First-principles data

r²SCAN+rVV10 run on SiMeCl3 adsorbed on α-quartz SiO2(0001) with 9.7 geminal silanols per nm², coverage 0.70 per nm², intact finished: minimum nonbonded Cl(ads)···Si(surf) distance = 3.76 angstrom, maximum change in Si–Cl bond length upon adsorption = 0.011 angstrom, maximum change in Si–C bond length upon adsorption = -0.002 angstrom, maximum change in C–H bond length upon adsorption = -0.001 angstrom
r²SCAN+rVV10 run on SiHCl3 adsorbed on the clean Si-Co-Si-terminated CoSi2(111) surface, coverage 0.91 per nm², intact (remark: at best metastable, as a reacted form is lower in r2SCAN+rVV10) finished: minimum nonbonded Cl(ads)···Si(surf) distance = 3.86 angstrom, maximum change in Si–Cl bond length upon adsorption = 0.002 angstrom, maximum change in Si–H bond length upon adsorption = 0.000 angstrom